* neon–zinc neutral-atom pair in isolation, head-on approach along the lowest potential curve found, at the stated c.m. energy: scalar-relativistic PBE0 (remark: not checked against measurements) minimum internuclear distance at a collision energy of 1 eV 1.994 Å, minimum internuclear distance at a collision energy of 3 eV 1.647 Å, minimum internuclear distance at a collision energy of 10 eV 1.334 Å, minimum internuclear distance at a collision energy of 30 eV 1.095 Å, minimum internuclear distance at a collision energy of 100 eV 0.852 Å, minimum internuclear distance at a collision energy of 300 eV 0.622 Å
* TiN(111) with a full monolayer of O at the next-layer N lattice sites and 1/3 ML H bonded to O, reaction O-H* + Hf(NMe2)4 → O-Hf(NMe2)3* + HNMe2 (Hf(NMe2)4 = tetrakis(dimethylamido)hafnium) at a full inhibitor layer of trimethoxy(propyl)silane (bound by Si(nPr)(OMe)3 + H* → SiC5H13O2* + CH4O; 1.8 per nm²), slab cell with a surface area of 1.62 nm²: rev-vdW-DF2//r2SCAN+rVV10 (remark: not checked against measurements; a surface atom is drawn up, over an unknown barrier) ΔE_rxn (separated reactants → adsorbed products) 1.23 eV
* monoclinic gallium oxide, O monovacancy, 3-coordinate O site, mean O–Ga bond length 1.91 Å, spin-only moments 1 μB (charge +1) and 0 μB (charge 0), charge 0 in a higher-lying local minimum: r2SCAN meta-GGA (remark: one charge is never the lowest (negative U); the host also self-traps holes; such barriers missed their lab check, and real ones can be far lower) classical barrier for hole capture at charge state 0 (configuration-coordinate diagram) 0.09 eV, Marcus barrier for hole capture in charge state 0 0.11 eV
* N in place of one Al atom 2.1 Å below the Al/Ni-terminated NiAl(110) surface, N relaxes off the site: RPBE on rescaled rev-vdW-DF2 geometries (remark: the same calculation in rev-vdW-DF2 missed its lab check on pure metals; metastable, as the impurity lies lower away from the site) E_form(N_Al) with respect to NH3(g) − 3/2 H2(g) and solid Al 4.10 eV, segregation energy relative to the equivalent site 4.2 Å below the surface (negative if this site is favored) -0.48 eV
* pristine bixbyite In2O3(111) surface, top In atom (originally bonded to 5 O) carrying 2 acac (the surface has 2 H on its O atoms), A = 1.78 nm² per surface cell: r2SCAN+rVV10 (remark: a state may be metastable) Bader charge of the In atom 2.01 e, total ligand charge by Bader partitioning -1.41 e, outward displacement of the In atom 0.51 Å, minimum bond length of the In atom to the surface 2.09 Å, number of bonds still linking the In atom to the surface 4
* hydroxylated α-cristobalite SiO2(101) with 4.9 single silanols per nm², etch step (*O)3Si(OH) + HI(g) → (*O)3SiI + H2O(g) (HI replacing OH), A = 1.63 nm² per surface cell: ωB97M-V//r2SCAN+rVV10 with a CCSD(T) cluster correction (remark: r2SCAN+rVV10 missed its lab check on barriers) E_a from the adsorbed state 1.07 eV, E_TS relative to the separated reactants 0.88 eV, reverse activation energy from the adsorbed products 0.91 eV
* amorphous indium gallium zinc oxide with an atomic ratio of In:Ga:Zn = 2:1:1, O atom (bonded to 2 In, 1 Ga and 1 Zn; 3.71 Å from the defect) at interstitial H (charge -1; as H on metal; nearest metals In at 1.9 Å, In at 1.9 Å, In at 2.9 Å, Zn at 3.3 Å and Ga at 3.4 Å): HSE06 on r2SCAN geometries (remark: such values missed their lab check; a learned potential made the glass; usually not the lowest form at this charge) ¹⁷O quadrupolar coupling constant C_Q 3.15 MHz
* Ru in P63/mmc, adsorbed atomic Cl on the (0001) surface, unreconstructed, with the A step (close-packed, with a square microfacet), on the vicinal (01-19) surface with terraces 10.5 Å wide on average, between A and B steps in turn, one Cl per 8.1 Å of step, with Cl at the step, bonded to 2 Ru of the step's edge: RPBE on rescaled PBEsol geometries (remark: not checked against measurements) energy relative to the most stable terrace site -0.37 eV
* Si substituting for Co at the asymmetric 61.9° grain boundary (1 -5 5)/(-7 -1 1) (Σ17) in fluorite CoSi2, most favorable arrangement found at an antisite density of 3.96 nm⁻²: r2SCAN + Landauer transport (remark: this method missed its lab check on pure metals' clean boundaries; may not be converged) resistance-area product 2.25 fΩ m², 1 − T̄ for electrons incident from the (1 -5 5) grain (T̄ = mean transmission probability) 64.3 %, 1 − T̄ for electrons incident from the (-7 -1 1) grain (T̄ = mean transmission probability) 64.0 %, Landauer G/A 0.2854 ×10¹⁵ S/m²
* H at the Ir(111)/β-Si3N4(0001) coincidence interface, one impurity atom per 1.60 nm², near-coincidence match of 25:3 surface cells, in-plane rotation 30°, misfit accommodated by straining Si3N4 3.2% and 3.2%: DFT (PBEsol) (remark: the same calculation in r2SCAN missed its lab check; an idealized interface, with no sites tried inside the Si3N4) Rice-Wang change in work of separation per solute atom, solute on the Ir fracture surface (negative if embrittling) -0.10 eV
* gas-phase dissociative ionization e⁻ + HfCl(OMe) → Hf(OMe) + Cl⁺ + 2 e⁻: ωB97M-V//ωB97X-D3(BJ) (remark: not checked against measurements; the spin-orbit correction may lower a closed shell slightly too much) thermodynamic threshold (T = 0 K) 18.23 eV
* InGaZnO4 in a low-density amorphous state at 5.24 g/cm³, O atom (neighbours Ga at 1.86 Å (which has 4 O), Zn at 1.94 Å (4 O), In at 2.21 Å (6 O)), defect-free quenched configuration #5: r2SCAN ΔSCF (remark: not checked against measurements; a learned potential made the glass) oxygen 1s core-level binding energy minus its mean value in the film without defects -0.09 eV
* HCOOH/diamond(100)-(2×1) with one H on every dimer atom, associative (non-dissociative) adsorption at 0.99 nm⁻²: ωB97M-V//r2SCAN+rVV10 (remark: not checked against measurements) adsorption energy E_ads (negative = exothermic) -0.28 eV
* the gas-phase reaction Fe(cod)(CO)3 → Fe(CO)3 + cod, cod: 1,5-cyclooctadiene: a collision-limit estimate on CCSD(T)//PBE0-D3(BJ) (remark: not checked against measurements; a large T1 diagnostic) log10 of an upper bound on the high-pressure rate constant in s⁻¹ at 200 °C -9.0, log10 of an upper bound on the high-pressure rate constant in s⁻¹ at 300 °C -3.7, log10 of an upper bound on the high-pressure rate constant in s⁻¹ at 400 °C 0.0
* ZrPd2 in I4/mmm, r2SCAN structure: r2SCAN with spin–orbit coupling + Boltzmann transport with a constant mean free path (remark: the same calculation in r2SCAN missed its lab check; the lattice has imaginary phonons at 295 K in one or more functionals; the mean Hall coefficient's sign depends on the scattering that is assumed; so anisotropic that a polycrystal's value can lie far from the mean) initial slope dρ_H/dB of the ordinary Hall resistivity for B ∥ a at 295 K (negative if electron-like) -1.18 ×10⁻¹⁰ m³/C, normal Hall coefficient at 295 K in a weak magnetic field parallel to c (negative for n-type conduction) 2.64 ×10⁻¹⁰ m³/C, ordinary ⟨R_H⟩ (295 K, B → 0, orientation average) 0.095 ×10⁻¹⁰ m³/C
* freestanding ZrO2 membrane with (211) faces and 5 cation layers, derived from the antipolar orthorhombic Pbca polymorph, planes indexed using lattice constants 10.1, 5.3, 5.1 Å, after adsorption of 8 H2O on each face of the 91 Å² cell: r2SCAN+rVV10 (remark: not checked against measurements) expansion (+) or contraction (−) of the 1–2 cation layer spacing relative to bulk (numbering starts at the outermost layer, both faces averaged) -0.2 %, expansion (+) or contraction (−) of the 2–3 cation layer spacing relative to bulk (numbering starts at the outermost layer, both faces averaged) 0.1 %
* reaction ScCp2Cl(g) + 4 Al(C2H5)3(g) → Al3Sc(s) + AlCl(g) + 2 CpH(g) + 12 C2H4(g) + 5 H2(g): r2SCAN+rVV10//rev-vdW-DF2 (remark: this method missed its lab check, putting depositions too far uphill) electronic energy of reaction 15.35 eV, reaction free energy at 200 °C with each gas at 1 bar 4.38 eV, reaction free energy at 300 °C with each gas at 1 bar 2.43 eV, reaction free energy at 400 °C with each gas at 1 bar 0.51 eV
* AlN (amorphous), one H2O molecule, lowest-energy solute site in one amorphous cell, centred 2.15 Å from the nearest atom of the solute-free host, minimum solute–host separation r(H–N) = 1.44 Å: r2SCAN+rVV10 (remark: not checked against measurements; a learned potential made the glass; for the intact gas, which may also react with the glass) solution energy (relative to the free gas, negative if bound) 0.32 eV, zero-point energy correction to the solution energy 0.08 eV
* free-standing 1T-PtSe2 monolayer with an H interstitial inside the layer: r2SCAN+rVV10 with spin–orbit coupling (remark: the same atoms are lower as another defect; such values missed their lab check) trap level E_t − E_v (1+/0) -0.36 eV, trap depth E_c − E_t (1+/0) 1.76 eV, absolute (+1/0) transition level (vacuum level = 0) -6.11 eV
* F_O defect in a-In-Ga-O (In/Ga = 2/1), relative to half a molecule each of F2 and O2, electron chemical potential at the CBM, O site with original nearest neighbours Ga at 1.92, 1.94 Å and In at 2.06 Å: HSE06 hybrid DFT (remark: a learned potential made the glass; not checked against measurements; one site in one model; includes a lasting rearrangement of the glass) E_f (q = +1) -1.77 eV
* p(2×2) buckled-dimer reconstruction of clean Si(100), etch step ClF3(g) → ClF (near the surface, with no covalent bond to it) + 2 F (each on 1 Si) (ClF3 breaking its Cl-F bond), 1.18 nm² slab model: r2SCAN+rVV10 (remark: not checked against measurements; no saddle was found) activation barrier with respect to the path's initial configuration 0.00 eV
* interstitial F at the metastable form of the coincidence interface of Al3Sc(111) with N-terminated wurtzite AlN(000-1), one solute atom per 1.16 nm², matched at 4:13 surface cells, rotated by 13.9°, AlN strained by 3.2% and 3.2%: r2SCAN meta-GGA (remark: this method missed its lab check; an idealized interface, with no sites tried inside the AlN; the clean interface may be only metastable; the conductor would break within itself first; the fracture surfaces are metastable) Rice-Wang strengthening energy per solute atom (positive = strengthening, negative = embrittling), solute remaining on the Al3Sc surface -1.57 eV, shift in the work of separation per unit interface area due to segregation, for cleavage leaving the solute on Al3Sc -0.22 J/m^2
* NiAs-type RhBi in P63/mmc, r2SCAN structure: r2SCAN meta-GGA (remark: the lattice has imaginary phonons at 295 K in one or more functionals) v_F (Fermi-surface average) 7.90 ×10⁵ m/s
* Ta(NMe2)5 adsorbed on fluorinated α-Al2O3(0001), with 15.3 bridging F per nm², associative (non-dissociative) adsorption at 0.73 nm⁻²: ωB97M-V//r2SCAN+rVV10 (remark: not checked against measurements) adsorption energy E_ads (negative = exothermic) -0.71 eV
* gas-phase reaction P(OiPr)3 + H2O → P(OH)(OiPr)2 + iPrOH: ωB97M(2)//PBE0-D3(BJ) (remark: not checked against measurements; the barrier from the reactants' complex may be much higher) one-step activation enthalpy at 298 K relative to the separated reactants 165.4 kJ mol⁻¹
* polar orthorhombic Hf0.5Zr0.5O2 (space group 29) with a cation-site Ti fraction of 3.12%, mechanically free, single Zr16Hf15TiO64 SQS, monodomain, long axis as 1, polarization as 3, sign of P taken from the fluorite reference: DFT-LDA (remark: not checked against measurements) C44 90 GPa, C55 96 GPa, C66 136 GPa
* gas-phase dissociation Si(iBu)Cl3⁺ → Si(iBu)Cl2 + Cl⁺: ωB97M-V//ωB97X-D3(BJ) (remark: not checked against measurements) dissociation energy (T = 0 K) 7.92 eV
* helium–niobium neutral-atom pair in isolation, lowest state found, φ defined by V(r) = (Z_1Z_2e²/4πε_0r)φ(r): scalar-relativistic r2SCAN (remark: not checked against measurements) screening function φ(1.3 Å) 0.00549, screening function φ(1.4 Å) 0.00357, screening function φ(1.5 Å) 0.00225, screening function φ(1.6 Å) 0.00137, screening function φ(1.8 Å) 0.000475, screening function φ(2 Å) 0.000176
* Si dangling bond (backed by two O and one Ge) near the interface of SiO2 on Ge(001), 1.1 Å into the amorphous SiO2 from interface 2, total charge +1, reaction: Si-H + H on an anion → bare Si + H2: r2SCAN meta-GGA (remark: one path at one site in one model; the bonds that change differ from those named; the reactants have a lower arrangement; only H's modes are counted, with one too many at the saddle; the same calculation in HSE06 missed its lab check) ZPE correction to the forward barrier (H) -0.165 eV, ΔZPE of the forward barrier for D -0.117 eV, zero-point vibrational energy correction to the reverse activation barrier, ordinary hydrogen (¹H) 0.025 eV, zero-point energy correction to the reverse barrier for deuterium 0.018 eV, change in reaction energy due to zero-point energy, for hydrogen -0.190 eV, reaction ZPE change, products minus reactants, with D -0.134 eV
* thermal ALD of Ir on Ir(111) from Ir(EtCp)(cod), then NH3, doses: 10 Pa for 2 s then 100 Pa for 10 s, with 5 s purges, cod: 1,5-cyclooctadiene: a mean-field microkinetic model on rev-vdW-DF2 (worse than guessing on published processes) (remark: this model missed its lab check; the model has no sink for the precursor's carbon, so any that stays limits growth; self-limited growth) net Ir growth per cycle at 400 °C 1.3 atoms/nm²
* wurtzite indium nitride, Ti interstitial, chemical potentials referenced to the elemental phases: HSE06 hybrid DFT (remark: an unsure finite-size correction; a lower state may be missing; a hybrid suits this metal reservoir poorly; not checked against measurements) formation energy with the Fermi level at midgap -2.33 eV, favoured charge state with the Fermi energy at the middle of the band gap 4 e, formation energy (charge +4, Fermi level at VBM) -3.68 eV
* gas-phase dissociative electron attachment e⁻ + SiEt2 → SiEt⁻ + C2H5: PBE0-D3(BJ)//ωB97X-D3(BJ) (remark: not checked against measurements) thermodynamic threshold (T = 0 K) 1.89 eV